Formula, Symmetry, System, Functional, Result
TiCu₂Ga₅, No. 139, -, PET-OMat-S (machine-learned potential), VRH shear modulus G 33.06 GPa; E_Hill 88.75 GPa; elastic stiffness c11 151.1 GPa; elastic stiffness c12 54.56 GPa; elastic stiffness c13 80.06 GPa; elastic stiffness c33 112.6 GPa
Al₃P₂As, No. 156, -, GFN1-xTB (tight binding), VRH shear modulus G 34.53 GPa; E_Hill 88.83 GPa; elastic stiffness c11 123.6 GPa; elastic stiffness c12 46.45 GPa; elastic stiffness c13 38.03 GPa; elastic stiffness c33 131.4 GPa
Hg₅ZnS₄Te₂, No. 156, on the lattice of Cd5ZnS4Te2, PET-MAD-S 1.6+D3(BJ) (machine-learned potential), VRH shear modulus G 12.62 GPa; E_Hill 35.30 GPa; elastic stiffness c11 71.99 GPa; elastic stiffness c12 48.61 GPa; elastic stiffness c13 45.76 GPa; elastic stiffness c33 100.2 GPa
InAlPBi, P3m1, -, PET-OMat-S (machine-learned potential), VRH shear modulus G 13.05 GPa; E_Hill 35.40 GPa; elastic stiffness c11 50.27 GPa; elastic stiffness c12 31.17 GPa; elastic stiffness c13 32.88 GPa; elastic stiffness c33 87.28 GPa
HfZr₂N₂, No. 71, -, PET-OMAD-S (machine-learned potential), VRH shear modulus G 94.39 GPa; E_Hill 241.9 GPa; polycrystalline Poisson's ratio ν (Hill average) 0.282; isotropic aggregate V_P 5.809 km/s; transverse sound velocity v_t of the polycrystalline aggregate 3.203 km/s; Debye temperature (elastic) 440.5 K
Ba₂ZrPdO₆, No. 225, -, PBEsol, VRH shear modulus G 97.22 GPa; E_Hill 243.8 GPa; elastic stiffness c11 324.3 GPa; elastic stiffness c12 85.41 GPa; elastic stiffness c44 84.69 GPa
NiZnGe₆N₆, No. 225, -, PET-OMat-S (machine-learned potential), VRH shear modulus G 5.78 GPa; E_Hill 16.26 GPa; elastic stiffness c11 49.44 GPa; elastic stiffness c12 18.70 GPa; elastic stiffness c44 2.58 GPa; polycrystalline Poisson's ratio ν (Hill average) 0.406
ZnWN2, P63/mmc, -, PBEsol, VRH shear modulus G 117.9 GPa; E_Hill 310.9 GPa; elastic stiffness c11 572.1 GPa; elastic stiffness c12 206.9 GPa; elastic stiffness c13 137.9 GPa